Relaxed structures from a DFT study of an ordered monolayer of the amine C10H6F17N (R-NH2 → RNH2*, R = 1H,1H,2H,2H-perfluorodecyl) on bare Rh(111)

They can include metastable forms, forms that only their symmetry keeps from distorting, and reference structures, such as a clean host or a free molecule. Many lattices were held, and may come from another functional. Learned potentials proposed many of the starting structures, and made any amorphous part.

A slab (20 C, 34 F, 12 H, 2 N and 40 Rh atoms), relaxed in rev-vdW-DF2 with the first 20 atoms held:
108
Lattice="-9.3749 6.9591 0 -2.6785 -4.6394 0 0 0 42" pbc="T T F"
Rh -2.678 -3.093 1
Rh -6.696 -0.773 1
Rh -4.018 -0.773 1
Rh -1.339 -0.773 1
Rh -10.714 1.546 1
Rh -8.036 1.546 1
Rh -5.357 1.546 1
Rh -2.678 1.546 1
Rh -9.375 3.866 1
Rh -6.696 3.866 1
Rh -5.357 -1.546 3.187
Rh -2.679 -1.546 3.187
Rh -9.375 0.773 3.187
Rh -6.696 0.773 3.187
Rh -4.018 0.773 3.187
Rh -1.339 0.773 3.187
Rh -10.714 3.093 3.187
Rh -8.036 3.093 3.187
Rh -5.357 3.093 3.187
Rh -9.375 5.413 3.187
Rh -8.039 -0.001 5.34
Rh -4.013 2.314 5.345
Rh -4.018 -2.316 5.376
Rh -5.347 -0.006 5.365
Rh -2.682 -0.009 5.382
Rh -0.003 -0.003 5.352
Rh -9.38 2.32 5.368
Rh -6.699 2.318 5.351
Rh -10.707 4.631 5.383
Rh -8.042 4.635 5.369
Rh -2.68 -3.106 7.524
Rh -6.709 -0.778 7.502
Rh -1.329 -0.767 7.529
Rh -10.714 1.542 7.526
Rh -8.021 1.528 7.515
Rh -2.683 1.543 7.528
Rh -5.357 1.563 7.51
Rh -6.678 3.861 7.521
Rh -4.026 -0.766 7.648
Rh -9.357 3.86 7.629
N -4.189 -0.79 9.82
H -6.276 -0.644 9.785
N -9.236 3.63 9.781
H -1.937 -3.243 9.907
H -9.038 2.621 9.856
H -4.096 -1.79 10.039
H -8.399 4.137 10.095
H -3.358 -0.304 10.178
H -5.432 0.852 10.23
C -5.437 -0.239 10.389
C -10.445 4.008 10.532
H -1.083 -1.853 10.619
F -5.325 3.743 11.489
F -3.552 -3.778 11.647
H -10.459 2.231 11.797
C -5.663 -0.6 11.863
C -10.556 3.326 11.903
H -5.538 -1.686 12.013
F -7.311 1.112 12.141
C -7.079 -0.246 12.286
C -2.542 -3.331 12.495
H -4.955 -0.083 12.532
F -2.708 -1.961 12.604
H -9.78 3.668 12.608
F -7.074 3.922 13.541
F -9.438 6.26 13.726
C -7.373 -0.639 13.767
F -2.494 0.635 13.757
C -2.796 -3.974 13.892
F -4.574 2.633 13.85
F -8.847 1.134 14.368
C -6.089 4.409 14.358
F -6.402 -0.069 14.544
C -1.477 1.041 14.579
F -4.205 -2.24 14.703
F -11.146 3.361 14.713
F -8.716 3.936 15.675
F -6.355 2.51 15.778
C -6.343 3.875 15.821
F -1.645 -0.945 15.888
F -4.079 0.365 15.868
C -1.7 0.415 16.003
F -10.371 1.078 16.525
C -7.689 4.353 16.473
F -7.994 -0.35 16.614
C -3.069 0.809 16.669
F -3.369 -3.802 16.815
F -3.131 2.171 16.752
F -10.316 3.786 17.784
F -7.909 2.443 17.904
C -7.933 3.809 17.931
F -3.237 -1.143 18.033
F -5.678 0.169 17.981
C -3.29 0.221 18.11
C -9.298 4.25 18.562
F -9.355 5.614 18.608
F -6.926 4.256 18.736
C -4.658 0.622 18.763
F -4.737 1.983 18.85
F -2.288 0.658 18.927
C -9.562 3.733 20.016
F -9.566 2.383 20.06
F -4.841 -1.293 20.211
C -4.895 0.056 20.203
F -10.78 4.18 20.401
F -6.126 0.444 20.607
F -8.635 4.201 20.876
F -3.982 0.539 21.071

A slab (20 C, 34 F, 12 H, 2 N and 40 Rh atoms), relaxed in rev-vdW-DF2 with the first 20 atoms held:
108
Lattice="0 -9.2788 0 6.6964 -2.3197 0 0 0 42" pbc="T T F"
Rh 4.018 -10.052 1
Rh 0 -7.732 1
Rh 2.679 -7.732 1
Rh 5.357 -7.732 1
Rh 1.339 -5.413 1
Rh 4.018 -5.413 1
Rh 0 -3.093 1
Rh 2.679 -3.093 1
Rh 5.357 -3.093 1
Rh 1.339 -0.773 1
Rh 5.357 -10.825 3.187
Rh 1.339 -8.505 3.187
Rh 4.018 -8.505 3.187
Rh 0 -6.186 3.187
Rh 2.679 -6.186 3.187
Rh 5.357 -6.186 3.187
Rh 1.339 -3.866 3.187
Rh 4.018 -3.866 3.187
Rh 0 -1.546 3.187
Rh 2.679 -1.546 3.187
Rh 1.34 -6.956 5.349
Rh 2.677 -4.636 5.341
Rh 5.361 -4.637 5.346
Rh 4.02 -2.313 5.349
Rh 0.009 -9.278 5.371
Rh 2.672 -9.28 5.374
Rh 5.356 -9.269 5.371
Rh 4.023 -6.965 5.363
Rh 6.689 -6.96 5.37
Rh 1.339 -2.313 5.366
Rh 4.027 -10.057 7.529
Rh 0.004 -7.718 7.516
Rh 2.667 -7.726 7.513
Rh 1.356 -5.407 7.528
Rh 4.013 -5.392 7.503
Rh 0 -3.087 7.516
Rh 2.689 -3.099 7.523
Rh 5.345 -3.093 7.521
Rh 5.361 -7.728 7.64
Rh 1.338 -0.778 7.646
N 5.369 -7.596 9.801
H 4.24 -5.837 9.84
N 1.383 -0.888 9.813
H 6.281 -7.168 10.012
H 1.383 -1.898 10.008
H 2.312 -9.802 10.06
H 3.316 -7.326 10.068
H 5.381 -8.558 10.157
H 0.312 -8.418 10.166
H 6.041 -2.942 10.183
C 4.251 -6.816 10.36
C 0.299 -0.183 10.522
F 2.92 -4.657 11.631
C 4.31 -6.59 11.873
F 1.933 -6.609 12.023
F 5.741 -9.866 12.134
H 5.191 -5.986 12.149
C 0.417 -0.228 12.055
C 3.062 -5.85 12.313
H 1.332 -8.998 12.397
H 4.364 -7.538 12.434
F 4.761 -2.565 12.382
H 0.442 -1.265 12.434
C 5.911 -11.142 12.677
F 0.735 -4.847 13.667
C 3.036 -5.536 13.834
F 2.273 -3.289 13.969
C 5.989 -10.965 14.228
F 3.7 -10.233 14.242
F 4.236 -4.972 14.169
C 1.906 -4.556 14.315
F 5.286 -8.72 14.541
F 0.526 -8.141 14.536
F 2.926 -6.73 14.498
C 4.909 -9.997 14.839
F 5.884 -2.923 14.801
F 6.246 -5.844 15.856
C 1.648 -4.642 15.864
F 1.018 -5.826 16.103
F 1.36 -2.288 16.195
C 4.716 -10.138 16.396
F 2.612 -9.023 16.446
F 2.855 -4.64 16.505
C 0.773 -3.488 16.465
F 4.111 -2.058 16.628
F 4.439 -7.798 16.767
F 5.942 -10.133 16.999
C 3.847 -8.995 17.034
F 6.232 -3.741 17.969
C 0.579 -3.584 18.024
F 4.936 -5.512 18.269
F 0.267 -4.862 18.377
F 2.551 -6.944 18.475
C 3.66 -9.078 18.594
C 6.146 -4.963 18.571
F 1.761 -3.249 18.619
F 1.313 -8.745 18.838
F 3.375 -10.357 18.967
C 2.505 -8.15 19.115
F 4.832 -8.708 19.188
C 6.184 -4.742 20.119
F 5.057 -4.091 20.486
F 0.551 -1.677 20.482
C 2.548 -7.861 20.652
F 6.238 -5.929 20.764
F 1.393 -7.257 21.008
F 3.574 -7.04 20.959
F 2.677 -9.011 21.35

A slab (20 C, 34 F, 12 H, 2 N and 40 Rh atoms), relaxed in rev-vdW-DF2 with the first 20 atoms held:
108
Lattice="-9.3749 6.9591 0 -2.6785 -4.6394 0 0 0 42" pbc="T T F"
Rh -2.678 -3.093 1
Rh -6.696 -0.773 1
Rh -4.018 -0.773 1
Rh -1.339 -0.773 1
Rh -10.714 1.546 1
Rh -8.036 1.546 1
Rh -5.357 1.546 1
Rh -2.678 1.546 1
Rh -9.375 3.866 1
Rh -6.696 3.866 1
Rh -5.357 -1.546 3.187
Rh -2.679 -1.546 3.187
Rh -9.375 0.773 3.187
Rh -6.696 0.773 3.187
Rh -4.018 0.773 3.187
Rh -1.339 0.773 3.187
Rh -10.714 3.093 3.187
Rh -8.036 3.093 3.187
Rh -5.357 3.093 3.187
Rh -9.375 5.413 3.187
Rh -2.677 -4.638 5.343
Rh -10.714 4.636 5.349
Rh -4.019 -2.316 5.369
Rh -8.029 0.01 5.375
Rh -5.346 -0.008 5.387
Rh -2.682 -0.003 5.369
Rh -9.364 2.315 5.372
Rh -6.692 2.316 5.372
Rh -4.017 2.32 5.351
Rh -8.03 4.636 5.35
Rh -2.665 -3.111 7.517
Rh -6.699 -0.787 7.534
Rh -1.315 -0.781 7.517
Rh -10.725 1.544 7.523
Rh -5.34 1.546 7.531
Rh -2.684 1.538 7.516
Rh -9.378 3.879 7.521
Rh -6.694 3.872 7.518
Rh -4.02 -0.798 7.649
Rh -8.048 1.553 7.633
N -3.676 -0.83 9.77
H -2.643 -0.813 9.76
N -7.901 1.774 9.758
H -6.884 1.653 9.868
H -8.093 2.767 9.949
H -4.055 -2.864 10.15
H -3.971 0.088 10.12
H -8.039 5.932 10.207
H -8.674 -0.104 10.29
H -6.291 -1.861 10.379
C -4.125 -1.904 10.692
C -8.616 0.909 10.725
C -10.016 1.44 11.053
C -5.552 -1.643 11.175
H -9.978 2.519 11.279
H -5.662 -0.581 11.457
H -3.441 -1.937 11.556
H -8.024 0.865 11.652
F -8.017 4.002 11.993
F -10.216 5.488 12.041
F -3.148 0.815 12.129
F -5.534 2.117 12.168
C -7.85 5.358 12.28
C -3.173 2.178 12.417
F -11.846 2.603 12.907
C -9.2 5.873 12.881
C -4.555 2.498 13.065
F -7.297 -0.785 13.22
F -9.595 0.79 13.293
F -4.888 -2.247 13.37
F -2.477 -1.757 14.154
F -4.823 0.471 14.276
F -7.228 1.86 14.28
F -9.349 3.99 14.33
C -9.478 5.354 14.343
C -4.846 1.828 14.454
C -1.501 -1.242 14.953
F -1.61 0.119 14.969
C -6.214 2.239 15.112
F -6.227 3.596 15.242
F -8.535 5.889 15.165
F -3.855 2.183 15.315
F -4.098 -1.864 16.295
C -1.718 -1.788 16.418
F -6.417 0.259 16.437
F -8.841 1.547 16.404
F -11.031 3.806 16.375
C -6.461 1.621 16.538
C -3.086 -1.382 17.072
F -3.166 -0.018 17.111
C -7.833 2.03 17.186
F -7.914 3.394 17.222
F -10.092 5.637 17.216
F -5.461 2.039 17.364
F -3.218 -3.278 18.531
F -5.697 -2.031 18.477
C -3.292 -1.914 18.533
F -7.977 0.137 18.642
F -10.451 1.402 18.572
C -8.047 1.501 18.646
C -4.663 -1.531 19.186
F -2.312 -1.413 19.339
F -4.798 -0.189 19.276
C -9.42 1.894 19.289
F -9.545 3.237 19.377
F -7.07 1.999 19.456
F -4.699 -2.055 20.431
F -9.469 1.37 20.533

A slab (10 C, 17 F, 6 H, 1 N and 24 Rh atoms), relaxed in rev-vdW-DF2 with the first 12 atoms held:
58
Lattice="-6.6964 2.3197 0 -2.6785 -4.6394 0 0 0 42" pbc="T T F"
Rh -5.357 -3.093 1
Rh -2.679 -3.093 1
Rh -6.696 -0.773 1
Rh -4.018 -0.773 1
Rh -1.339 -0.773 1
Rh -5.357 1.546 1
Rh -4.018 -3.866 3.187
Rh -8.036 -1.547 3.187
Rh -5.357 -1.547 3.187
Rh -2.679 -1.547 3.187
Rh -6.696 0.773 3.187
Rh -4.018 0.773 3.187
Rh -2.677 -0.003 5.346
Rh -6.694 -2.316 5.377
Rh -4.014 -2.319 5.353
Rh -8.022 -0.012 5.378
Rh -5.358 -0.002 5.371
Rh -6.69 2.314 5.35
Rh -5.345 -3.115 7.52
Rh -2.69 -3.102 7.517
Rh -4.004 -0.78 7.519
Rh -1.346 -0.766 7.519
Rh -5.361 1.544 7.517
Rh -6.698 -0.773 7.643
N -6.552 -0.881 9.788
H -5.987 -1.733 9.902
H -8.535 -1.529 10.053
H -1.843 -1.318 10.096
H -5.954 -0.098 10.082
C -7.772 -0.974 10.63
C -1.596 -1.906 11.005
F -3.909 -2.496 11.09
H -7.54 -1.542 11.543
F -3.692 0.161 11.541
H -0.838 -1.352 11.585
C -2.845 -2.037 11.851
C -3.293 -0.703 12.535
F -2.652 -2.975 12.851
F -5.534 -1.404 12.985
F -2.208 -0.16 13.167
F -5.387 1.327 13.257
C -4.442 -0.838 13.597
C -4.917 0.51 14.252
F -4.012 -1.666 14.586
F -7.212 0.028 14.636
F -3.853 1.116 14.851
C -6.069 0.341 15.315
F -9.067 -1.928 15.354
F -5.767 -0.68 16.165
F -2.012 -0.728 16.182
C -6.323 1.628 16.182
C -0.943 -0.74 17.027
F -5.269 1.786 17.037
F -3.794 -3.007 17.363
F -7.659 0.425 17.756
C -3.821 -4.188 18.022
F -2.354 0.312 18.607
F -2.874 -4.181 18.982

A slab (10 C, 17 F, 6 H, 1 N and 24 Rh atoms), relaxed in rev-vdW-DF2 with the first 12 atoms held:
58
Lattice="-6.6964 2.3197 0 -2.6785 -4.6394 0 0 0 42" pbc="T T F"
Rh -5.357 -3.093 1
Rh -2.679 -3.093 1
Rh -6.696 -0.773 1
Rh -4.018 -0.773 1
Rh -1.339 -0.773 1
Rh -5.357 1.546 1
Rh -4.018 -3.866 3.187
Rh -8.036 -1.547 3.187
Rh -5.357 -1.547 3.187
Rh -2.679 -1.547 3.187
Rh -6.696 0.773 3.187
Rh -4.018 0.773 3.187
Rh -6.694 -2.316 5.349
Rh -2.675 -0.002 5.349
Rh -2.678 -4.635 5.375
Rh -4.006 -2.327 5.377
Rh -1.345 -2.321 5.374
Rh -5.357 0.001 5.35
Rh -5.371 -3.102 7.516
Rh -6.679 -0.782 7.519
Rh -4.024 -0.765 7.524
Rh -1.342 -0.773 7.51
Rh -5.346 1.529 7.52
Rh -2.666 -3.097 7.645
N -2.837 -3.125 9.797
H -3.844 -2.94 9.901
H -6.768 -0.44 9.986
H -2.684 -4.102 10.076
H -2.045 -1.215 10.126
C -2.072 -2.185 10.657
F -7.215 -2.713 10.894
C -7.34 -0.31 10.931
H -6.84 0.49 11.502
H -2.603 -2.038 11.61
C -7.236 -1.603 11.724
F -4.896 -1.24 11.854
F -5.052 -3.8 12.287
F -8.333 -1.779 12.556
C -5.967 -1.634 12.625
C -5.598 -3.016 13.272
F -6.154 -0.699 13.604
F -4.052 1.022 13.733
F -3.459 -2.28 14.016
F -1.089 -0.518 14.133
C -4.586 -2.917 14.468
C -1.481 0.352 15.109
F -8.505 -1.733 15.436
F -5.161 -2.17 15.452
F -2.568 -0.171 15.746
C -2.974 -4.151 16.14
F -6.977 0.434 16.422
F -3.133 -3.014 16.879
F -4.502 1.264 17.15
C -6.883 1.6 17.129
F -1.216 -0.654 18.019
C -5.553 1.542 17.951
F -8.005 -1.924 18.582
F -5.659 0.559 18.872

A slab (10 C, 17 F, 6 H, 1 N and 24 Rh atoms), relaxed in rev-vdW-DF2 with the first 12 atoms held:
58
Lattice="-6.6964 2.3197 0 -2.6785 -4.6394 0 0 0 42" pbc="T T F"
Rh -5.357 -3.093 1
Rh -2.679 -3.093 1
Rh -6.696 -0.773 1
Rh -4.018 -0.773 1
Rh -1.339 -0.773 1
Rh -5.357 1.546 1
Rh -4.018 -3.866 3.187
Rh -8.036 -1.547 3.187
Rh -5.357 -1.547 3.187
Rh -2.679 -1.547 3.187
Rh -6.696 0.773 3.187
Rh -4.018 0.773 3.187
Rh -8.033 -0.002 5.346
Rh -9.371 -2.318 5.353
Rh -6.683 -2.331 5.378
Rh -4.019 -2.321 5.372
Rh -5.351 -0.005 5.351
Rh -2.677 0.003 5.377
Rh -2.665 -3.1 7.52
Rh -6.703 -0.764 7.519
Rh -4.021 -0.774 7.518
Rh -1.327 -0.793 7.52
Rh -5.369 1.54 7.52
Rh -5.36 -3.09 7.642
N -5.201 -3.208 9.784
H -2.038 0.53 9.893
H -7.187 -1.238 10.037
H -4.526 -2.485 10.066
H -4.531 0.916 10.12
C -6.405 -3.184 10.652
C -6.845 -1.751 10.959
F -9.09 -2.404 11.438
F -2.076 -1.929 11.374
H -6.015 -1.167 11.394
H -3.503 0.924 11.592
C -7.971 -1.774 11.967
C -1.754 -2.7 12.467
F -4.134 -2.72 12.634
F -7.584 -2.493 13.086
F -7.418 0.221 13.125
C -3.006 -2.738 13.421
F -2.802 -0.386 13.733
F -2.999 -3.879 14.157
F -5.257 -0.577 14.234
C -3.092 -1.533 14.415
F -5.118 -2.591 15.139
C -4.519 -1.371 15.06
F -2.169 -1.72 15.399
F -6.112 0.998 16.24
C -4.518 -0.751 16.502
F -6.888 -1.066 16.565
F -3.606 0.259 16.565
C -5.914 -0.172 16.913
F -4.155 -1.726 17.387
C -6.081 0.132 18.435
F -7.255 0.779 18.616
F -5.074 0.922 18.873
F -6.099 -1.005 19.159

A slab (10 C, 17 F, 6 H, 1 N and 28 Rh atoms), relaxed in rev-vdW-DF2 with the first 14 atoms held:
62
Lattice="-1.3393 6.9591 0 -5.3571 -4.6394 0 0 0 42" pbc="T T F"
Rh -5.357 -3.093 1
Rh -4.018 -0.773 1
Rh -1.339 -0.773 1
Rh -5.357 1.546 1
Rh -2.679 1.546 1
Rh -4.018 3.866 1
Rh -1.339 3.866 1
Rh -5.357 -1.546 3.187
Rh -2.679 -1.546 3.187
Rh -4.018 0.773 3.187
Rh -1.339 0.773 3.187
Rh -5.357 3.093 3.187
Rh -2.679 3.093 3.187
Rh -1.339 5.413 3.187
Rh -5.359 -0.001 5.346
Rh -2.681 -0.001 5.347
Rh -1.339 2.318 5.348
Rh -1.339 6.955 5.348
Rh -4.008 -2.325 5.373
Rh -4.02 2.327 5.375
Rh -2.687 4.633 5.372
Rh -5.374 -3.098 7.518
Rh -4.023 -0.763 7.522
Rh -1.34 -0.763 7.52
Rh -5.367 1.533 7.528
Rh -2.674 1.539 7.522
Rh -1.326 3.862 7.52
Rh -4.029 3.865 7.655
N -3.85 3.902 9.798
H -5.244 -3.437 9.889
H -2.931 4.352 9.907
H -3.729 2.925 10.095
H -3.775 -1.414 10.162
C -3.504 -2.363 10.658
C -4.74 -3.236 10.861
F -2.319 0.947 11.015
F -0.861 3.24 11.224
H -5.799 2.748 11.296
H -3.042 -2.132 11.633
C -5.727 -2.566 11.787
C -1.593 1.175 12.159
F -4.561 0.709 12.506
F -1.107 -0.028 12.602
F -3.064 2.943 12.766
F -5.106 -2.206 12.971
C -2.56 1.759 13.249
C -3.777 0.837 13.621
F -3.302 -0.388 13.983
F -1.273 4.864 14.089
F -1.853 2.008 14.382
F -5.15 2.61 14.42
C -4.664 1.39 14.798
C -5.875 0.473 15.199
F -5.382 -0.705 15.681
F -3.443 4.515 15.694
F -0.671 -0.075 15.809
F -3.881 1.537 15.904
C -1.457 5.733 16.292
C -2.642 4.815 16.742
F -2.193 3.67 17.297
F -6.081 1.386 17.404
F -2.033 -1.472 17.66

A slab (10 C, 17 F, 6 H, 1 N and 28 Rh atoms), relaxed in rev-vdW-DF2 with the first 14 atoms held:
62
Lattice="-1.3393 6.9591 0 -5.3571 -4.6394 0 0 0 42" pbc="T T F"
Rh -5.357 -3.093 1
Rh -4.018 -0.773 1
Rh -1.339 -0.773 1
Rh -5.357 1.546 1
Rh -2.679 1.546 1
Rh -4.018 3.866 1
Rh -1.339 3.866 1
Rh -5.357 -1.546 3.187
Rh -2.679 -1.546 3.187
Rh -4.018 0.773 3.187
Rh -1.339 0.773 3.187
Rh -5.357 3.093 3.187
Rh -2.679 3.093 3.187
Rh -1.339 5.413 3.187
Rh -4.019 -2.32 5.349
Rh -2.679 0 5.348
Rh -1.339 2.318 5.344
Rh -2.678 4.636 5.347
Rh -5.357 0.009 5.375
Rh -6.685 2.314 5.375
Rh -4.024 2.316 5.372
Rh -5.361 -3.082 7.525
Rh -4.009 -0.784 7.526
Rh -1.354 -0.779 7.518
Rh -2.667 1.542 7.518
Rh -4.019 3.874 7.524
Rh -1.349 3.851 7.524
Rh -5.369 1.542 7.656
N -5.179 1.51 9.792
H -4.244 1.095 9.877
H -1.145 -0.424 9.951
H -5.095 2.488 10.095
H -0.993 4.445 10.15
C -6.123 0.759 10.66
C -2.074 6.142 10.907
F -2.442 1.587 11.12
H -2.814 5.436 11.316
F -5.127 -3.311 11.364
H -5.631 0.521 11.62
C -0.586 0.33 11.883
C -1.946 0.999 12.261
F -2.811 0.005 12.641
F -3.832 3.286 12.663
F -1.108 3.112 12.953
F -1.323 6.858 13.051
C -1.904 2.088 13.39
C -3.306 2.686 13.778
F -4.123 1.666 14.164
F -3.916 -2.092 14.265
F -1.355 1.54 14.509
F -2.469 4.781 14.541
C -3.259 3.743 14.943
C -3.319 -2.64 15.364
F -5.431 3.293 15.828
F -5.278 -0.392 15.883
F -2.514 -0.483 16.025
F -2.707 3.153 16.041
C -3.251 -1.539 16.48
C -4.636 -0.965 16.927
F -5.42 -1.931 17.45
F -2.649 -2.056 17.589
F -4.42 -0.021 17.869

A slab (10 C, 17 F, 6 H, 1 N and 28 Rh atoms), relaxed in rev-vdW-DF2 with the first 14 atoms held:
62
Lattice="-1.3393 6.9591 0 -5.3571 -4.6394 0 0 0 42" pbc="T T F"
Rh -5.357 -3.093 1
Rh -4.018 -0.773 1
Rh -1.339 -0.773 1
Rh -5.357 1.546 1
Rh -2.679 1.546 1
Rh -4.018 3.866 1
Rh -1.339 3.866 1
Rh -5.357 -1.546 3.187
Rh -2.679 -1.546 3.187
Rh -4.018 0.773 3.187
Rh -1.339 0.773 3.187
Rh -5.357 3.093 3.187
Rh -2.679 3.093 3.187
Rh -1.339 5.413 3.187
Rh -0.001 -0.002 5.343
Rh -4.021 2.319 5.349
Rh -1.339 2.316 5.348
Rh -2.68 4.638 5.348
Rh -4.019 -2.31 5.375
Rh -5.348 -0.006 5.374
Rh -2.686 -0.005 5.371
Rh -5.365 -3.109 7.521
Rh -1.326 -0.778 7.52
Rh -5.364 1.557 7.525
Rh -2.68 1.555 7.519
Rh -4.012 3.857 7.527
Rh -1.356 3.863 7.52
Rh -4.03 -0.777 7.655
N -3.848 -0.695 9.792
H -2.834 -0.835 9.897
H -1.192 3.456 9.912
H -4.03 0.282 10.056
H -4.495 -2.639 10.263
C -4.562 -1.627 10.701
C -0.66 3.424 10.888
F -1.706 1.279 11.099
H -6.085 -0.211 11.338
F -3.416 3.624 11.408
H -4.051 -1.634 11.678
C -1.384 2.445 11.784
F -4.451 1.428 12.167
C -2.688 3.016 12.398
F -0.593 2.069 12.853
C -3.615 1.969 13.115
F -2.319 3.974 13.303
F -2.87 0.958 13.641
F -1.254 6.454 13.64
F -4.908 3.829 13.873
C -4.47 2.599 14.274
C -5.721 1.739 14.67
F -5.319 0.44 14.823
F -1.856 -1.066 15.298
F -3.655 2.75 15.354
F -5.486 -3.455 15.819
C -6.446 2.2 15.983
C -2.349 5.987 16.364
F -1.931 4.735 16.711
F -5.57 2.12 17.026
F -2.42 0.774 17.225
C -1.853 -0.408 17.554
F -2.837 -1.294 17.832
F -1.092 -0.242 18.656
